DFT results

PBE gives Cu2InGaO4 (space group P-6m2) (+1.5% uniaxial strain along [0001], other dimensions held) a wavenumber of the lowest-lying optical phonon at the Brillouin zone centre (negative if imaginary) of 29.77 cm-1. PET-OMAD-S (machine-learned potential) gives KTi2CP (space group P4mm) a wavenumber of the lowest-lying optical phonon at the Brillouin zone centre (negative if imaginary) of 80.70 cm-1.